Q: What does PBEsol give for ordered Hf0.5Zr0.5O2 [P21]?
A: The lattice constant a is 5.110 Å, the lattice constant b is 5.195 Å, the lattice constant c is 5.273 Å, the density is 8.030 g/cm³, the mean distance to the nearest neighbour is 2.079 Å and the β of the conventional cell is 99.61 °.

Q: What does HSE06 give for ordered In1.5Al0.5BN3 [Cm]?
A: The calculated smallest direct gap is 1.727 eV.

Q: What does MACE-MPA-0 (machine-learned potential) give for ilmenite-type sodium niobium oxide?
A: The energy relative to the Pm-3m structure is -38.23 meV/atom.

Q: What does PBE+D3(BJ) give for MoSSe [P-6m2]?
A: The hole mass (harmonic mean over directions) is 0.788 m_e.